Simulation summary

At the HSE level, a Si dangling bond (backed by three O) with added H near the interface of SiO2 on Si(001) (model 2) (distance from interface 1 into the amorphous SiO$_2$: 2.6 Å) (remark: one site in one model; a lower structure may be missing; this method missed its lab check) shows an energy change on passivation, with atoms exchanged with H$_2$ molecules and the Fermi level at the centre of the silicon band gap (negative if energy is released) of -1.98 eV. According to r²SCAN, O vacancy with 2 added H atoms near the amorphous Al$_2$O$_3$/amorphous InGaZn$_4$O$_7$ interface (distance from interface 1 into the amorphous Al$_2$O$_3$: 0.7 Å) (remark: one site in one model; includes a wider rearrangement of the stack; a lower structure may be missing; the passivant doesn't stay bonded at the defect; not checked against measurements) has a reaction energy of passivation with H$_2$ as the atomic reservoir, E$_F$ at midgap of amorphous InGaZn$_4$O$_7$ (negative if exothermic) of -2.57 eV.